Computed values

When stannite Cu2CdGeSe4 [I-42m] is calculated with PBE0-1/3, the computed largest spacing between adjacent energy levels near the Fermi level is 2.264 eV and the computed gap between the highest occupied and lowest unoccupied levels is 2.264 eV. Experimentally, it has a band gap of 1.29 eV (stannite, 300 K, indirect).
When InSn5O3F3Br3 [P1] (close pair) is calculated with HISS, the computed largest spacing between adjacent energy levels near the Fermi level is 2.713 eV and the computed gap between the highest occupied and lowest unoccupied levels is 2.713 eV.
We ran DFT-PBEsol on the (110) surface of SrCaO2 [P4/mmm] (7.4 Å film) and found that its ionization potential is 3.68 eV.
We ran optB86b-vdW on a neutral lead vacancy (VPb) in K2PbSeTe [#11] (40-atom cell, chemical potentials of the pure elements) (remark: doubtful: it includes the strain energy of another functional's geometry) and found that its formation energy E_f is 2.52 eV.
When a rhenium substitutional on palladium (RePd) in L12 FePd3 [#221] (substituted fraction x = 1/24) is calculated with PET-OMat-S (machine-learned potential), the energy of substitution is 0.93 eV.
When LaAgSi [#63] is calculated with DFT-HSE06, the volume per atom is 23.6 A^3/atom.
We ran vdW-DF-cx on MnIr3 [#221] and found that its computed bandgap energy is 0.00 eV.
We ran SCAN+rVV10 on InGa2AlAs4 [#111] and found that its computed largest spacing between adjacent energy levels near the Fermi level is 0.710 eV and its computed gap between the highest occupied and lowest unoccupied levels is 0.710 eV.
We ran r2SCAN+SOC on the (110) surface of SrMg4 [I4/m] (20.3 Å film) and found that its workfunction is 3.77 eV.
We ran HSE12s on the FrLuSe2(11-20) surface [#166] (d_slab = 4.1 Å) and found that its electron affinity (EA) is 2.12 eV.
We ran r2SCAN+rVV10 on Ni2AgCuIn8 [P422] and found that its DOS within ~0.4 eV of EF is 0.421 states/eV per atom.
When TaV3Mn4Co8 [#221] is calculated with DFT-r2SCAN, the E_f is -0.25 eV per atom.
When a tantalum substitutional on rhodium (TaRh) in CsCl-type RhIn [#221] (substituted fraction x = 1/16) is calculated with DFT-HSE06, the DOS within ~0.4 eV of EF is 0.383 states/eV per atom.
When a (001) slab of IrRh2 (thickness ~11 Å, Pt replacing the outermost Ir atoms) is calculated with DFT-r2SCAN, the workfunction is 5.40 eV.
When Pt substituting for Ru (5-fold site) in LaRu2Sb2 [Cmme] (1 in 12) is calculated with DFT-r2SCAN, the energy of substitution is -1.33 eV.
When barium metatantalate [#12] is calculated with DFT-PBEsol, the electron effective mass m* is 1.05 mₑ.